Simulation summary

According to HSE06 hybrid DFT, GaCd₂AgS₄ (Pmn2₁) (-1.2% uniaxial strain along [001]) has a theoretical smallest direct gap of 2.288 eV. When unstrained GaCd2AgS4 (orthorhombic, Pmn21) is measured, the optical gap is 2.15 eV (300 K).